First-principles data

Formula  System  Method  Remark  Isotropic ²⁹Si hyperfine coupling a [MHz]  Axial ²⁹Si hyperfine coupling b (A∥ = a + 2b) [MHz]
Si (silicon)  substitutional carbon dopant adjacent to interstitial chromium, charge 0, spin 2, about Cs symmetry, nucleus: Si with 1 C at 1.91 Å and 3 Si at 2.37 to 2.42 Å, 3.8 Å from the atom with the most spin  DD-PBE0 on HSE06 geometries  the isotropic part lacks core polarization  -9.10  -0.71